- galena (PbS) in Fm-3m, (110) surface, 10.6 Å film: WC theoretical energy gap 0.00 eV; vs experiment: bulk PbS (galena, Fm-3m): band gap = 0.4 eV
- Hf1 S1 Se1 in P3m1, trigonal, freestanding sheet, 1-layer slab: HSE06 (remark: doubtful) E$_{vac}$ − E$_{VBM}$ 6.27 eV
- Zr2Ti2CrN5 in Immm, (010) surface, 6.5 Å film: r2SCAN WF 2.96 eV
- Al2 As5 Ga2 In1 in Cm, monoclinic, (010) facet, 6.2-Å-thick slab: PBE surface energy per unit area 0.62 J/m²